Simulation summary

Compound & Symmetry & System & Method & Result \\
\hline
ordered Mg0.2Zn0.8S & #160 & (11-20) slab, 7.8 Å slab & r2SCAN+rVV10 & calculated E_g^dir 3.212 eV \\
SiO2 & C2 & Al substituting for Si (site 3 of 4), 12.5% Al & GGA-PBEsol & unit-cell parameter a 7.726 angstrom; b-axis lattice constant 12.05 angstrom; lattice parameter c 4.948 angstrom; mean dopant-site bond length (CN = 4) 1.744 angstrom; per-atom volume change ΔV/V_0 2.275 % \\
ordered Sn0.5Ge0.5Sb2Te4 & #2 & neutral germanium-on-antimony antisite defect (site 2 of 2), 28-atom supercell, elemental reference states & GGA-PBEsol & E_f 0.0 eV \\
ordered CuIn0.5Ga0.5S2 & #82 & neutral interstitial sulfur, 32-atom supercell, elemental reference states & MACE-MPA-0 (machine-learned potential) & E_f 1.8 eV \\